Simulation summary

1. Co₂Fe₃Ni (P4/mmm, tetragonal), (001)-plane biaxial strain: -2.4%: MEAM (force field) volume 11.6 Å³/atom